First-principles data

| formula | case | functional | remark | result |
|---|---|---|---|---|
| ZrCp(NMe2)3 adsorbed on TiN(111), with a full layer of O in the places of the next N | coverage 0.68 per nm², intact | r2SCAN+rVV10 | an idealized termination; a bond of the surface opens | shortest bond from adsorbate N to surface Ti 2.03 Å; largest change in Zr-N bond length on adsorption 0.275 Å; largest change in Zr-C bond length on adsorption -0.080 Å; largest change in C-N bond length on adsorption 0.044 Å |
| SiH3(NMe2) adsorbed on hydroxylated anatase TiO2(001), with 4.7 terminal OH per nm² | coverage 0.78 per nm², intact | r2SCAN+rVV10 | the real surface's reconstruction is left out | shortest bond from adsorbate N to surface Ti 2.19 Å; shortest bond from adsorbate H to surface Ti 1.92 Å; shortest bond from adsorbate Si to surface O 1.69 Å; largest change in Si-H bond length on adsorption 0.187 Å; largest change in Si-N bond length on adsorption 0.180 Å; largest change in C-N bond length on adsorption 0.024 Å |
| CH3NH2 adsorbed on Si/Ti-terminated C54-TiSi2(131) (axes a < b < c) | - | rev-vdW-DF2 | - | shortest bond from adsorbate N to surface Ti 2.22 Å; C-H bond length within the adsorbate 1.10 Å; C-N bond length within the adsorbate 1.49 Å; N-H bond length within the adsorbate 1.03 Å |